First-principles data

- HfTi on a-Al2O3: DFT (r2SCAN) (remark: a learned potential made the glass; this method failed a lab check: effective work function on HfO₂) effective gate work function φ_m,eff 3.789 eV
- WZr on a-SiO2: DFT (r2SCAN) (remark: a learned potential made the glass) effective gate work function φ_m,eff 3.724 eV, workfunction of the detached gate metal 3.307 eV, unrelaxed work of adhesion 2.859 J m-2
- crystalline AgMg on a-Al2O3: DFT (r2SCAN) (remark: a learned potential made the glass; this method failed its lab check) effective gate work function φ_m,eff 3.269 eV
- crystalline W3Ni on a-ZrO2: DFT (r2SCAN) (remark: a learned potential made the glass; this method failed its lab check) effective gate work function φ_m,eff 4.175 eV
- largely disordered Y3Ta on a-HfO2, with 4.5 O/nm² at the interface: DFT (r2SCAN) (remark: a learned potential made the glass; this method failed its lab check) effective gate work function φ_m,eff 3.345 eV
- crystalline V on amorphous Al2O3: DFT (r2SCAN) (remark: a learned potential made the glass; this method failed its lab check) effective gate work function φ_m,eff 3.811 eV
- Mo3Re on a-HfO2: DFT (r2SCAN) (remark: a learned potential made the glass; this method failed a lab check: effective work function on HfO₂) effective gate work function φ_m,eff 3.801 eV
- largely disordered Zr3Ni on a-HfO2, with 2 O/nm² at the interface: DFT (r2SCAN) (remark: a learned potential made the glass; this method failed its lab check) effective gate work function φ_m,eff 3.630 eV
- AgW on a-ZrO2: DFT (r2SCAN) (remark: a learned potential made the glass; this method failed a lab check: effective work function on HfO₂) effective gate work function φ_m,eff 3.892 eV
- crystalline CrIr on a-Al2O3: DFT (r2SCAN) (remark: a learned potential made the glass; this method failed its lab check) effective gate work function φ_m,eff 4.692 eV
- Ru3Os on a-HfO2: DFT (r2SCAN) (remark: a learned potential made the glass; this method failed a lab check: effective work function on HfO₂) effective gate work function φ_m,eff 4.439 eV
- crystalline Ta3TiC4 on a-HfO2, with 4.5 O/nm² at the interface: DFT (r2SCAN) (remark: a learned potential made the glass; this method failed its lab check) effective gate work function φ_m,eff 5.827 eV
- largely disordered Mg3V on a-HfO2, with 2 O/nm² at the interface: DFT (r2SCAN) (remark: a learned potential made the glass; this method failed its lab check) effective gate work function φ_m,eff 3.384 eV
- largely disordered BePd on a-ZrO2, with 4.5 O/nm² at the interface: DFT (r2SCAN) (remark: a learned potential made the glass; this method failed its lab check) effective gate work function φ_m,eff 3.985 eV
- Be3Sc on amorphous SiO2: DFT (r2SCAN) (remark: a learned potential made the glass) effective gate work function φ_m,eff 3.344 eV, workfunction of the detached gate metal 2.895 eV
- crystalline TaZr on a-ZrO2, with 2 O/nm² at the interface: DFT (r2SCAN) (remark: a learned potential made the glass; this method failed its lab check) effective gate work function φ_m,eff 3.664 eV
- crystalline MoTa on a-Al2O3, with 7 O/nm² at the interface: DFT (r2SCAN) (remark: a learned potential made the glass; this method failed its lab check) effective gate work function φ_m,eff 4.650 eV
- crystalline NbWC2 on a-ZrO2, with 4.5 O/nm² at the interface: DFT (r2SCAN) (remark: a learned potential made the glass; this method failed its lab check) effective gate work function φ_m,eff 3.989 eV
- crystalline Pt3Nb on a-ZrO2, with 7 O/nm² at the interface: DFT (r2SCAN) (remark: a learned potential made the glass; this method failed its lab check) effective gate work function φ_m,eff 5.176 eV
- crystalline HfZrN2 on a-Al2O3: DFT (r2SCAN) (remark: a learned potential made the glass; this method failed its lab check) effective gate work function φ_m,eff 4.710 eV
- crystalline Ta3ZrC4 on amorphous HfO2 with 7 O/nm² between them: DFT (r2SCAN) (remark: a learned potential made the glass; this method failed its lab check) effective gate work function φ_m,eff 3.823 eV
- crystalline Mo3HfC4 on a-Al2O3, with 4.5 O/nm² at the interface: DFT (r2SCAN) (remark: a learned potential made the glass; this method failed its lab check) effective gate work function φ_m,eff 4.485 eV
- crystalline HfTa on a-HfO2, with 7 O/nm² at the interface: DFT (r2SCAN) (remark: a learned potential made the glass; this method failed its lab check) effective gate work function φ_m,eff 3.746 eV
- crystalline NbZrN2 on a-Al2O3, with 4.5 O/nm² at the interface: DFT (r2SCAN) (remark: a learned potential made the glass; this method failed its lab check) effective gate work function φ_m,eff 4.905 eV
- crystalline NbWC2 on a-Al2O3, with 2 O/nm² at the interface: DFT (r2SCAN) (remark: a learned potential made the glass; this method failed its lab check) effective gate work function φ_m,eff 5.197 eV
- largely disordered Tl on a-ZrO2, with 7 O/nm² at the interface: DFT (r2SCAN) (remark: a learned potential made the glass; this method failed its lab check) effective gate work function φ_m,eff 5.066 eV
- crystalline NbC on a-HfO2, with 7 O/nm² at the interface: DFT (r2SCAN) (remark: a learned potential made the glass; this method failed its lab check) effective gate work function φ_m,eff 4.192 eV
- crystalline Hf3TiC4 on amorphous ZrO2 with 4.5 O/nm² between them: DFT (r2SCAN) (remark: a learned potential made the glass; this method failed its lab check) effective gate work function φ_m,eff 3.324 eV
- largely disordered Hf3Pt on a-Al2O3: DFT (r2SCAN) (remark: a learned potential made the glass; this method failed its lab check) effective gate work function φ_m,eff 3.312 eV
- largely disordered Zn3La on a-ZrO2: DFT (r2SCAN) (remark: a learned potential made the glass; this method failed its lab check) effective gate work function φ_m,eff 3.661 eV
- crystalline TaN on amorphous HfO2: DFT (r2SCAN) (remark: a learned potential made the glass; this method failed its lab check) effective gate work function φ_m,eff 4.668 eV
- largely disordered Pd3Be on a-ZrO2, with 4.5 O/nm² at the interface: DFT (r2SCAN) (remark: a learned potential made the glass; this method failed its lab check) effective gate work function φ_m,eff 5.457 eV